| formula | symmetry | theory | result |
|---|---|---|---|
| Mg₄ZrN₄ | P-1, No. 2 | r²SCAN | distance between the nearest magnesium and nitrogen atoms 2.03 Å; distance between the nearest zirconium and nitrogen atoms 2.05 Å |
| β1-K₂ThF₆ | - | r²SCAN | distance between the nearest thorium and fluorine atoms 2.29 Å; distance between the nearest potassium and fluorine atoms 2.59 Å |
| YNiC | P4₂/mmc, No. 131 | r²SCAN | distance between the nearest nickel and carbon atoms 1.81 Å; distance between the nearest yttrium and carbon atoms 2.51 Å |
| ordered FeAs₀.₅P₁.₅ | Pm, No. 6 | r²SCAN | distance between the nearest iron and phosphorus atoms 2.21 Å; distance between the nearest arsenic and phosphorus atoms 2.32 Å |
| CsGeI₃ | R3m, No. 160 | r2SCAN+rVV10 | distance between the nearest germanium and iodine atoms 2.76 Å; distance between the nearest cesium and iodine atoms 4.16 Å |
| La3TaO7 | P-1 | r²SCAN | distance between the nearest tantalum and oxygen atoms 1.98 Å; distance between the nearest lanthanum and oxygen atoms 2.32 Å |
| AgCuIn₂Te₄ | I-42m, No. 121 | r2SCAN+rVV10 | distance between the nearest copper and tellurium atoms 2.56 Å; distance between the nearest silver and tellurium atoms 2.76 Å; distance between the nearest indium and tellurium atoms 2.82 Å |
| Sc₃VO₇ | C222₁, No. 20 | r²SCAN | distance between the nearest vanadium and oxygen atoms 1.73 Å; distance between the nearest scandium and oxygen atoms 2.04 Å |
| Na₂Si₂O₅ | P2₁/c, No. 14 | r²SCAN | distance between the nearest silicon and oxygen atoms 1.58 Å; distance between the nearest sodium and oxygen atoms 2.29 Å |
| CaIn₂As₂ | R-3m, No. 166 | r2SCAN+rVV10 | distance between the nearest indium and arsenic atoms 2.69 Å; distance between the nearest calcium and arsenic atoms 3.01 Å |
| Yb2O2S | P-3m1 | r²SCAN | distance between the nearest ytterbium and oxygen atoms 2.23 Å; distance between the nearest ytterbium and sulfur atoms 2.82 Å |
| Hg2Nb2O7 | Fd-3m | r²SCAN | distance between the nearest niobium and oxygen atoms 1.97 Å; distance between the nearest mercury and oxygen atoms 2.27 Å |
| La₆IrO₁₂ | R-3, No. 148 | r²SCAN | distance between the nearest iridium and oxygen atoms 1.96 Å; distance between the nearest lanthanum and oxygen atoms 2.33 Å |
| scheelite-type NaTcO₄ | I4₁/a, No. 88 | r²SCAN | distance between the nearest technetium and oxygen atoms 1.72 Å; distance between the nearest sodium and oxygen atoms 2.51 Å |
| CaBPO₅ | P3₁21, No. 152 | r²SCAN | distance between the nearest boron and oxygen atoms 1.42 Å; distance between the nearest phosphorus and oxygen atoms 1.50 Å; distance between the nearest calcium and oxygen atoms 2.32 Å |
| Ag₂BeSnS₄ | I-42m, No. 121 | r²SCAN | distance between the nearest beryllium and sulfur atoms 2.14 Å; distance between the nearest tin and sulfur atoms 2.43 Å; distance between the nearest silver and sulfur atoms 2.55 Å |
| KMgH3 | Pm-3m | r²SCAN | distance between the nearest magnesium and hydrogen atoms 2.00 Å; distance between the nearest potassium and hydrogen atoms 2.82 Å |
| BaGa2O4 | P6322 | r²SCAN | distance between the nearest gallium and oxygen atoms 1.82 Å; distance between the nearest barium and oxygen atoms 2.88 Å |
| Li₂SnF₆ | P4₂/mnm, No. 136 | r²SCAN | distance between the nearest tin and fluorine atoms 1.97 Å; distance between the nearest lithium and fluorine atoms 1.99 Å |
| Mo2TeS3 | P3m1 | r2SCAN+rVV10 | distance between the nearest molybdenum and sulfur atoms 2.40 Å; distance between the nearest molybdenum and tellurium atoms 2.70 Å |
| Ca₃Ti₂O₇ | I4/mmm, No. 139 | r²SCAN | distance between the nearest titanium and oxygen atoms 1.92 Å; distance between the nearest calcium and oxygen atoms 2.24 Å |
| Li₂B₃O₄F₃ | P2₁2₁2₁, No. 19 | r²SCAN | distance between the nearest boron and oxygen atoms 1.36 Å; distance between the nearest boron and fluorine atoms 1.43 Å; distance between the nearest lithium and fluorine atoms 1.84 Å |
| CaMgSi₂O₆ | C2/c, No. 15 | r²SCAN | distance between the nearest silicon and oxygen atoms 1.60 Å; distance between the nearest magnesium and oxygen atoms 1.94 Å; distance between the nearest calcium and oxygen atoms 2.27 Å |
| Ba₂LaSbO₆ | R-3, No. 148 | r²SCAN | distance between the nearest antimony and oxygen atoms 2.00 Å; distance between the nearest lanthanum and oxygen atoms 2.37 Å; distance between the nearest barium and oxygen atoms 2.78 Å |